Calculated properties

Calculations on NaScSSe (R3m, No. 160) with PBEsol+SOC yield a conduction-band effective mass of 0.64 m₀.